1. BaNi4As3 (space group P4/mmm): DFT-r2SCAN unscreened plasma energy of free electrons 4.10 eV, least unscreened plasma energy over polarisations 1.73 eV, lowest plasmon 13.36 eV, plasmonic quality −ε1/ε2 at 633 nm 0.54, sunlight absorbed by an opaque piece 43 %, daylight through a 10 nm film 43 %
2. Sc4Pd2Zn5 (space group P2/m): DFT-r2SCAN unscreened plasma energy of free electrons 3.58 eV, least unscreened plasma energy over polarisations 2.96 eV, lowest plasmon 12.36 eV, plasmonic quality −ε1/ε2 at 633 nm 0.74, sunlight absorbed by an opaque piece 35 %, daylight through a 10 nm film 36 %
3. Ba2Pd6GaB (space group R-3m): DFT-r2SCAN unscreened plasma energy of free electrons 3.19 eV, least unscreened plasma energy over polarisations 2.85 eV, lowest plasmon 11.11 eV, sunlight absorbed by an opaque piece 48 %, daylight through a 10 nm film 27 %, width of hyperbolic range 0.00 eV
4. Au8Zn2Sb (space group C2/m): DFT-r2SCAN unscreened plasma energy of free electrons 5.77 eV, least unscreened plasma energy over polarisations 5.71 eV, plasmonic quality −ε1/ε2 at 633 nm 0.88, sunlight absorbed by an opaque piece 25 %, daylight through a 10 nm film 22 %, width of hyperbolic range 0.00 eV
5. Ca3Mg2Sn4 (space group C2/m): DFT-r2SCAN unscreened plasma energy of free electrons 2.48 eV, least unscreened plasma energy over polarisations 1.58 eV, lowest plasmon 12.31 eV, sunlight absorbed by an opaque piece 52 %, daylight through a 10 nm film 18 %, width of hyperbolic range 0.05 eV
6. SrPd5Ge3 (space group Cmcm): DFT-r2SCAN unscreened plasma energy of free electrons 3.32 eV, least unscreened plasma energy over polarisations 2.89 eV, lowest plasmon 13.29 eV, plasmonic quality −ε1/ε2 at 633 nm 0.29, sunlight absorbed by an opaque piece 39 %, daylight through a 10 nm film 29 %
7. La3Pt2Zn2Si4 (space group Immm): DFT-r2SCAN unscreened plasma energy of free electrons 3.03 eV, least unscreened plasma energy over polarisations 2.32 eV, lowest plasmon 13.80 eV, sunlight absorbed by an opaque piece 48 %, daylight through a 10 nm film 24 %, width of hyperbolic range 0.00 eV
8. Sc3Ru3Ga2B (space group P-62m): DFT-r2SCAN unscreened plasma energy of free electrons 2.83 eV, lowest plasmon 14.56 eV, sunlight absorbed by an opaque piece 49 %, daylight through a 10 nm film 25 %, width of hyperbolic range 0.00 eV, mean interband ε2 from 800 to 2500 nm 22